DFT results

Compound & Space group & System & Functional & Pair interaction energy (negative = attractive) [eV] \\
\hline
Ga7CoN8 & Fmmm & close pair & DFT-r2SCAN & -0.026 \\